Simulation summary

Q: What does PBEsol give for a copper-on-palladium substitution (Cu(Pd)) in Ga5Pd [I4/mcm] (1 in 4) (remark: doubtful)?
A: The electronic DOS in a window of about ±0.4 eV centered on the Fermi energy is 0.239 states/eV per atom.

Q: What does LDA give for a two-dimensional (2D) nanosheet of PtS2Se2Sn [P2/m] (1 layer)?
A: The E_vac − E_CBM is 5.0 eV.